Computed values

Formula & Symmetry & System & Theory & Remark & Energy of substitution [eV] \\
\hline
Ta4C3 & R3m, #160 & N at the C position (site 1 of 3), 1 in every 12 substituted & MACE-MPA-0 (machine-learned potential) & - & -0.58 \\
HgSO4 & - & Ga substituting for Hg in a sheet, 1 in 4 & SevenNet-l3i5 (machine-learned potential) & - & -3.04 \\
PtCuAl4 & P4/mmm, #123 & Cd at the Cu position, 1 in every 4 substituted & SevenNet-l3i5 (machine-learned potential) & - & 0.79 \\
NaInSe2 & R-3m, #166 & As at the Se position, 1 in every 14 substituted & RPBE & doubtful: it includes the strain energy of another functional's geometry & 2.17 \\
WMoS3Se & Cm & Fe substituting for Mo (next to 5 S and 1 Se), 1 in 4 & PET-OMat-S (machine-learned potential) & doubtful: it includes the strain energy of another functional's geometry & 2.40 \\
Cd3Hg2S3Se2 & R3m, #160 & P at the S position (next to 4 Cd), 1 in every 12 substituted & DFT-PBE & - & 2.11 \\
Mg2Zr3O8 & P63mc, #186 & Ta at the Zr position, 1 in every 6 substituted & MACE-MPA-0 (machine-learned potential) & - & 1.18 \\
ordered Ge0.625Si0.375 & Cm, #8 & P at the Ge position (site 3 of 5), 1 in every 20 substituted & AM05 & doubtful & 0.21 \\
Nb2CP & P63/mmc & As substituting for P, 1 in 8 & DFT-r2SCAN & - & 0.59 \\
Rb2SbCl6 & Fm-3m, #225 & S at the Cl position, 1 in every 24 substituted & PET-MAD-S 1.6 (machine-learned potential) & - & 1.56 \\
Cd5Hg2SeTe6 & Imm2, #44 & P at the Te position (site 1 of 3), 1 in every 12 substituted & DFT-PBE & - & 1.37 \\
Cu2Al3 & I4/mmm, #139 & Si at the Al position (next to 8 Al and 4 Cu), 1 in every 15 substituted & DFT-r2SCAN & - & 0.54 \\
full-Heusler TiAlRu2 & - & Ag at the Ru position, 1 in every 16 substituted & DFT-PBE & doubtful: it includes the strain energy of another functional's geometry & 0.65 \\
Si3Ge2Sn & P3m1 & B substituting for Si (next to 3 Si and 1 Sn), 1 in 12 & PET-OMAD-S (machine-learned potential) & - & 0.72 \\
ordered Ge0.375Si0.625 & P1, #1 & In at the Si position (site 5 of 5), 1 in every 20 substituted & DFT-r2SCAN & doubtful: it includes the strain energy of another functional's geometry & 1.32 \\
dipotassium oxide & P-3, #147 & N at the O position (6-fold site), 1 in every 9 substituted & DFT-PBE & doubtful & 5.13 \\